According to r2SCAN+rVV10 with HSE06 band edges, P42/nmc ZrO2(001) on F-43m AlAs(100) has a valence band offset (ZrO2 relative to AlAs) of -3.81 eV and a conduction band offset (ZrO2 relative to AlAs) of -0.10 eV. At the r2SCAN+rVV10 with HSE06 band edges level, F-43m InSb(110) on I4/mmm Sr3Ti2O7(001) shows a valence band offset (InSb relative to Sr3Ti2O7) of 1.99 eV and a conduction band offset (InSb relative to Sr3Ti2O7) of -1.38 eV. At the r2SCAN+rVV10 with HSE06 band edges level, a cubic ZrO2 (111)/orthorhombic MgB7 (001) stack shows a valence band offset (ZrO2 relative to MgB7) of -2.38 eV and a conduction band offset (ZrO2 relative to MgB7) of 0.46 eV. According to r2SCAN+rVV10 with HSE06 band edges, a monoclinic Nb2O5 (001)/monoclinic Y2SiO5 (20-1) stack has a valence band offset (Nb2O5 relative to Y2SiO5) of -0.44 eV and a conduction band offset (Nb2O5 relative to Y2SiO5) of -2.89 eV. According to r2SCAN+rVV10 with HSE06 band edges, an orthorhombic Bi2MoO6 (100)/cubic ZnS (100) stack has a valence band offset (Bi2MoO6 relative to ZnS) of -1.21 eV and a conduction band offset (Bi2MoO6 relative to ZnS) of -1.57 eV. At the r2SCAN+rVV10 with HSE06 band edges level, a cubic Ag2O (110)/half-Heusler ThNiSn (110) stack shows a valence band offset (Ag2O relative to ThNiSn) of -0.87 eV and a conduction band offset (Ag2O relative to ThNiSn) of -0.08 eV. According to r2SCAN+rVV10 with HSE06 band edges, a rhombohedral CaCN2 (01-12)/InSe (0001) (P63/mmc) stack has a valence band offset (CaCN2 relative to InSe) of 0.01 eV and a conduction band offset (CaCN2 relative to InSe) of 3.74 eV. At the r2SCAN+rVV10 with HSE06 band edges level, a trigonal PtS2 (0001)/cubic spinel ZnAl2S4 (111) stack shows a valence band offset (PtS2 relative to ZnAl2S4) of -0.02 eV and a conduction band offset (PtS2 relative to ZnAl2S4) of -2.24 eV. At the r2SCAN+rVV10 with HSE06 band edges level, a cubic ZnSe2 (100)/trigonal Mg3Nb6O11 (01-12) stack shows a valence band offset (ZnSe2 relative to Mg3Nb6O11) of -0.17 eV and a conduction band offset (ZnSe2 relative to Mg3Nb6O11) of 0.30 eV. At the r2SCAN+rVV10 with HSE06 band edges level, a tetragonal AgInS2 (103)/cubic MgS (100) stack shows a valence band offset (AgInS2 relative to MgS) of 0.72 eV and a conduction band offset (AgInS2 relative to MgS) of -1.66 eV. At the HSE06 level, I-42d CdGeAs2(101) on I-42d CuInSe2(101), fit 2 (remark: this method missed its lab check) shows a valence band offset (CdGeAs2 relative to CuInSe2) of 0.64 eV and a conduction band offset (CdGeAs2 relative to CuInSe2) of 0.36 eV. At the r2SCAN+rVV10 with HSE06 band edges level, an orthorhombic InI (010)/monoclinic ZnAs2 (100) stack shows a valence band offset (InI relative to ZnAs2) of -0.44 eV and a conduction band offset (InI relative to ZnAs2) of 0.09 eV.